Ni4Zr3Ge2Si2 [Immm], (010) biaxial strain, ε = +1% by HSE06 hybrid DFT -> N(E) within ~0.4 eV of E_F 0.277 states/eV per atom, strain energy E_s 3.161 meV/atom, half-trace of the in-plane stress tensor (compression negative) 3.324 GPa